optB88-vdW on rev-vdW-DF2 geometries run on clean rutile SnO2(110), ordered monolayer of the amine C10H6F17N (R-NH2 → RNH2*, R = 1H,1H,2H,2H-perfluorodecyl), grafting density 1.86 molecules/nm², 2 per simulation cell (remark: not checked against measurements; sensitive to the slab's thickness) finished: monolayer formation energy per molecule from the uncoated substrate and the vapor (negative values favorable) = -3.04 eV
r2SCAN+rVV10 on rev-vdW-DF2 geometries run on clean NiAl(110), ordered monolayer of the phosphonic acid C8H19O3P (R-PO(OH)2 → RPO3H* + ½ H2, R = octyl), grafting density 3.46 molecules/nm², 2 per simulation cell (remark: not checked against measurements) finished: monolayer formation energy per molecule from the uncoated substrate and the vapor (negative values favorable) = -2.87 eV, φ (uncoated substrate) = 4.87 eV
BEEF-vdW on rev-vdW-DF2 geometries run on bare tetragonal SrTiO3(001), SrO-ended, ordered monolayer of the amine C6H7N (R-NH2 → RNH2*, R = phenyl), grafting density 4.95 molecules/nm², 3 per simulation cell (remark: not checked against measurements; protons moved, so the layer isn't quite the equation's product) finished: monolayer formation energy per molecule from the uncoated substrate and the vapor (negative values favorable) = -0.67 eV
BEEF-vdW on rev-vdW-DF2 geometries run on bare Rh(111), ordered monolayer of the amine C8H19N (R-NH2 → RNH2*, R = octyl), 5.36 molecules per nm², 1 per cell (remark: not checked against measurements) finished: monolayer formation energy per molecule from the uncoated substrate and the vapor (negative values favorable) = -1.09 eV, φ (uncoated substrate) = 5.36 eV
r2SCAN+rVV10 on rev-vdW-DF2 geometries run on clean Al(111), ordered monolayer of the phosphonic acid C12H24F3O3P (R-PO(OH)2 → RPO3H* + ½ H2, R = 12,12,12-trifluorododecyl), grafting density 4.15 molecules/nm², 2 per simulation cell (remark: not checked against measurements; a thicker slab binds a little more weakly) finished: monolayer formation energy per molecule from the uncoated substrate and the vapor (negative values favorable) = -3.46 eV
rev-vdW-DF2 run on clean Nb(110), ordered monolayer of the thiol C4H10S (R-SH → RS* + ½ H2, R = butyl), grafting density 3.72 molecules/nm², 2 per simulation cell (remark: not checked against measurements) finished: monolayer formation energy per molecule from the uncoated substrate and the vapor (negative values favorable) = -3.02 eV, monolayer formation energy per unit area from the uncoated surface and the gas (negative if favourable) = -11.2 eV/nm², φ (uncoated substrate) = 4.71 eV
optB88-vdW on rev-vdW-DF2 geometries run on (0001)-oriented α-Al2O3 with a hydroxylated surface (15.3 bridging OH sites/nm²), ordered monolayer of the aminosilane C10H16F9NSi (O-H* + R-SiMe2(NMe2) → O-SiMe2R* + HNMe2, R = 1H,1H,2H,2H-perfluorohexyl), grafting density 2.56 molecules/nm², 2 per simulation cell (remark: not checked against measurements) finished: monolayer formation energy per molecule from the uncoated substrate and the vapor (negative values favorable) = -1.04 eV
BEEF-vdW on rev-vdW-DF2 geometries run on bare Ni(111), ordered monolayer of the thiol C10H5F17S (R-SH → RS* + ½ H2, R = 1H,1H,2H,2H-perfluorodecyl), 2.75 molecules per nm², 1 per cell (remark: not checked against measurements) finished: monolayer formation energy per molecule from the uncoated substrate and the vapor (negative values favorable) = -2.12 eV, φ (uncoated substrate) = 5.28 eV
BEEF-vdW on rev-vdW-DF2 geometries run on bare anatase TiO2(101), ordered monolayer of the carboxylic acid C12H25NO2 (R-COOH → RCOO* + H*, R = 11-aminoundecyl, H* on a surface anion), 5.17 molecules per nm², 2 per cell (remark: not checked against measurements) finished: monolayer formation energy per molecule from the uncoated substrate and the vapor (negative values favorable) = -1.47 eV
r2SCAN+rVV10 on rev-vdW-DF2 geometries run on bare GaN(10-10), ordered monolayer of the carboxylic acid C13H26O2 (R-COOH → RCOO* + H*, R = dodecyl, H* on a surface anion), 2.43 molecules per nm², 2 per cell (remark: not checked against measurements) finished: monolayer formation energy per molecule from the uncoated substrate and the vapor (negative values favorable) = -4.58 eV
BEEF-vdW on rev-vdW-DF2 geometries run on clean Ta(110), ordered monolayer of the alcohol C12H26O (R-OH → RO* + ½ H2, R = dodecyl), grafting density 3.72 molecules/nm², 2 per simulation cell (remark: not checked against measurements) finished: monolayer formation energy per molecule from the uncoated substrate and the vapor (negative values favorable) = -2.62 eV, φ (uncoated substrate) = 5.02 eV